| formula | case | functional | remark | result |
|---|---|---|---|---|
| the reaction Ir(MeCp)(cod)* → Ir(MeCp)* + cod* on Ir(111) | cod: 1,5-cyclooctadiene | RPBE//rev-vdW-DF2 | this method puts whole depositions too far uphill | reaction energy (each species adsorbed separately) -1.24 eV |
| amorphous SiO₂ surface with an OH density of 4.1 nm⁻² | reaction O-[C5H13O2Si]* + HfCp(NMe2)3 → O-Hf(C5H5)(NMe2)2* + [C5H13O2Si]NMe2 (HfCp(NMe2)3 = (cyclopentadienyl)tris(dimethylamido)hafnium) at a full inhibitor layer of trimethoxy(propyl)silane (bound by Si(nPr)(OMe)3 + H* → SiC5H13O2* + CH4O; 2.8 per nm²), less one molecule per cell,, cell footprint 1.45 nm² | HSE06-D3(BJ)//r2SCAN+rVV10 | not checked against measurements; one patch of a glass that a learned potential made; the slab has a lower form | reaction energy (from the separated reactants to the adsorbed products) 0.97 eV |